Computed values

Within PET-OMat-S (machine-learned potential), rhombohedral Al₇N₃Sb₄ (space group R3) is found to have a Voigt–Reuss–Hill shear modulus of 36.77 GPa, a modulus of elasticity (Hill average) of 95.77 GPa, an elastic stiffness coefficient c11 of 144.9 GPa, an elastic stiffness coefficient c12 of 38.37 GPa, an elastic stiffness coefficient c13 of 49.99 GPa and an elastic stiffness coefficient c33 of 162.3 GPa. Within DFT (PBEsol), trigonal KLiZrF₆ (space group P312) is found to have a Voigt–Reuss–Hill shear modulus of 12.19 GPa, a modulus of elasticity (Hill average) of 31.55 GPa, an elastic stiffness coefficient c11 of 49.56 GPa, an elastic stiffness coefficient c12 of 22.27 GPa and an elastic stiffness coefficient c13 of 15.64 GPa. rhombohedral Cd₄HgSeTe₄ (space group R3m) was studied in PET-OMat-S (machine-learned potential), where its Voigt–Reuss–Hill shear modulus equals 13.76 GPa, its modulus of elasticity (Hill average) equals 36.54 GPa, its elastic stiffness coefficient c11 equals 57.65 GPa, its elastic stiffness coefficient c12 equals 25.90 GPa, its elastic stiffness coefficient c13 equals 22.58 GPa and its elastic stiffness coefficient c33 equals 61.42 GPa. Within PET-OMat-S (machine-learned potential), orthorhombic Mo₅RuCuAl (space group Pmm2) is found to have a Voigt–Reuss–Hill shear modulus of 77.75 GPa, a modulus of elasticity (Hill average) of 207.7 GPa, a Poisson's ratio from the Hill-averaged bulk and shear moduli of 0.336, a polycrystalline longitudinal elastic wave velocity vl of 5.782 km/s, a transverse wave speed cT in a polycrystalline solid of 2.875 km/s and a Debye temperature from elastic wave velocities of 391.1 K.